Computed values

* CoPd in P63/mmc, (10-10) surface, 6.9 Å film: DFT-PBEsol WF 5.1 eV